Compound & Case & Functional & Remark & Electron-phonon coupling constant λ & Transport electron-phonon coupling constant λ_tr (along a) & Transport electron-phonon coupling constant λ_tr (along b) & Transport electron-phonon coupling constant λ_tr (along c) & Logarithmic average phonon energy ω_log [meV] \\
\hline
TiSi2-type TiGe$_2$ & with a the shortest axis and c the longest & DFT-PBEsol & not checked against measurements & 0.271 & 0.278 & 0.312 & 0.263 & 20.9 \\